Calculated properties

[RPBE//r²SCAN+rVV10] mono-Br-terminated Si(111), one Br per top-layer Si, etch step F(g) → F (on the site's own Si), with none of the surface's bonds parted (the first reaction of F• near the Si-Si back bond of (*Si)3SiBr), 1.15 nm² cell (remark: r2SCAN+rVV10 missed its lab check on barriers; a barrierless path may exist; another bond may react more easily; its electronic state is in doubt; semilocal DFT tends to lower or remove radicals' barriers; the etchant has already bound at the start; the saddle covers only part of the step; the saddle may be that of another motion): reverse barrier = 0.30 eV
[RPBE//r²SCAN+rVV10] β-Si3N4(0001), surface coverage 6.0 NH2 nm⁻² and 6.0 NH nm⁻², reaction N-H* + N-SiHCl2* → (N)2SiHCl* + HCl (later ligand exchange; following N-H* + SiHCl3 → N-SiHCl2* + HCl; the grafted Si is bonded to one NH of the surface), 1.50 nm² cell (remark: r2SCAN+rVV10 missed its lab check on barriers; a higher saddle may lie on the way; the saddle covers only a later part of the step; the saddle covers only part of the step): Ea,rev (from adsorbed products) = 0.38 eV
[HSE06] threefold-coordinated Ga atom with one dangling bond and three N neighbours, near the interface between SiO2 and the polar faces of Al0.25Ga0.75N, 0.6 Å into the Al0.25Ga0.75N from interface 1, the metal face, (0001), of Al0.25Ga0.75N against SiO2, total charge 0, reaction: among the atoms of Ga• + HF, a step that breaks F-H and forms Al-F and O-H (remark: one path at one site in one model; a more direct path may be much lower; an end point may not be fully relaxed; more than one step, with one saddle converged; the path dips below its end; not checked against measurements): reverse barrier = 1.04 eV
[rev-vdW-DF2//r²SCAN+rVV10] amorphous SiO2 with 4.1 OH per nm², reaction O-H* + Zr(NMe2)4 → O-Zr(NMe2)3* + HNMe2 (first ligand exchange), 1.45 nm² cell (remark: r2SCAN+rVV10 missed its lab check on barriers; a higher saddle may lie on the way; a lower path may exist; one patch of a glass that a learned potential made; other bonds change too; the saddle covers only a later part of the step; the saddle covers only part of the step): activation barrier for the reverse reaction, starting from the adsorbed products = 0.17 eV
[HSE06] dangling bond of Si3≡Si• type near the Si(001)/HfO2 interface, 0.7 Å into the Si from interface 2, the lower (001) face of Si against HfO2, total charge 0, reaction: Si-H → bare Si + H on a nearby anion (remark: one path at one site in one model; the atom ends bonded to another, not bare; this method missed its lab check): reverse barrier = 0.98 eV, energy difference between final and initial states, E_f − Ei = 0.27 eV